Calculated properties

Calculations on LuMoO4 (lutetium molybdenum oxide) in C2/c with r2SCAN+U yield a largest atom-resolved magnetic moment of 0.49 μ_B, a magnetisation μ_0M of 0.00 T and an energetic preference for ferromagnetism over the lowest-lying alternative ordering of -3 meV per magnetic atom.